DFT results

compound	space group	case	theory	remark	enthalpy of formation [eV atom⁻¹]	experimental value
wurtzite SZn	No. 186	-	DFT-PBE	-	-0.8	SZn (sphalerite, F-43m): formation enthalpy = -202.9 kJ/mol (298 K)
AsBiSeTe2	-	ultrathin sheet	DFT-PBEsol	-	-0.1	-
SiSn	No. 156	-	DFT-r2SCAN	doubtful: it includes the strain energy of another functional's geometry	0.1	-
B4ScTi	No. 71	-	PET-OMat-S (machine-learned potential)	-	-0.9	-
MgCd2Zn2CoO6	Cm	-	DFT-PBEsol	doubtful: it includes the strain energy of another functional's geometry	-1.4	-
GeMgN2	No. 156	-	MS2	doubtful: it includes the strain energy of another functional's geometry	-0.4	-
Cu6BrCl5	P31m	-	PET-OMAD-S (machine-learned potential)	-	-0.4	-
In4SeS3	Pm-3m	-	DFT (LDA)	-	-0.5	-